Simulation summary

Ru3Ir2Co(10-10) (space group No. 164), t_film = 4.6 Å | MACE-MPA-0 (machine-learned potential) | specific surface energy: 2.64 J/m^2
CuCdAlTe3(010) (space group No. 8), t_film = 4.3 Å | PET-OMat-S (machine-learned potential) | specific surface energy: 0.23 J/m^2
WP4(001) (space group No. 15), t_film = 5.4 Å | r²SCAN+SOC | specific surface energy: 1.09 J/m^2
NbRhSb (space group F-43m), (110) surface, 4.3 Å film | HSE06 (remark: doubtful: it includes the strain energy of another functional's geometry) | specific surface energy: 1.31 J/m^2
Mo2Zn (space group P-3m1), (10-10) surface, 7.7 Å film | PBEsol | specific surface energy: 3.07 J/m^2
TiCo6Sn6(10-11) (space group No. 191), t_film = 8.0 Å | SevenNet-0 (machine-learned potential) | specific surface energy: 0.91 J/m^2
Sc4SiPS2(100) (space group No. 119), t_film = 7.9 Å | r²SCAN | specific surface energy: 0.80 J/m^2
IrRh3 (space group Pmmm), (110) surface, 10.9 Å film | SOGGA (remark: doubtful: it includes the strain energy of another functional's geometry) | specific surface energy: 2.67 J/m^2
L-Mg2NF(110), t_film = 5.9 Å | r²SCAN | specific surface energy: 2.20 J/m^2
Zr2InN(11-20) (space group No. 166), t_film = 8.1 Å | HSE06 (remark: doubtful: it includes the strain energy of another functional's geometry) | specific surface energy: 1.70 J/m^2
CdHgSSe(11-20) (space group No. 156), t_film = 6.4 Å | PBEsol | specific surface energy: 0.28 J/m^2
VCr7(100) (space group No. 139), t_film = 6.0 Å | PBEsol | specific surface energy: 3.63 J/m^2
La6Sn3O2(101) (space group No. 139), t_film = 9.5 Å | r²SCAN | specific surface energy: 0.81 J/m^2
Ca8Rh(111) (space group No. 225), t_film = 12.7 Å | r²SCAN | specific surface energy: 0.43 J/m^2
Ca2LaY(110) (space group No. 99), t_film = 5.3 Å | r²SCAN | specific surface energy: 0.66 J/m^2
Rh8Ni(110) (space group No. 139), t_film = 5.6 Å | MACE-MPA-0 (machine-learned potential) | specific surface energy: 2.21 J/m^2
Mg2ScZn(100) (space group No. 139), t_film = 4.5 Å | PBEsol | specific surface energy: 1.09 J/m^2
Sc2Ge2Se5 (space group Cm), (010) surface, 8.2 Å film | PET-OMat-S (machine-learned potential) | specific surface energy: 0.23 J/m^2
Hf5Ru4Ni(110) (space group No. 123), t_film = 6.8 Å | r²SCAN+rVV10 | specific surface energy: 2.59 J/m^2
Ca3PdAl3Ge2(10-10) (space group No. 189), t_film = 12.0 Å | r²SCAN | specific surface energy: 1.09 J/m^2
HfSe(100) (space group No. 109), t_film = 8.8 Å | PET-MAD-S 1.6+D3(BJ) (machine-learned potential) | specific surface energy: 1.67 J/m^2
CsLaSTe(11-20) (space group No. 160), t_film = 8.9 Å | optB88-vdW (remark: doubtful: it includes the strain energy of another functional's geometry) | specific surface energy: 0.55 J/m^2
NbPt2 (space group Immm), (100) surface, 4.2 Å film | PBEsol | specific surface energy: 2.64 J/m^2
SrAg2Al2(110) (space group No. 129), t_film = 8.8 Å | PET-OMat-S (machine-learned potential) | specific surface energy: 0.74 J/m^2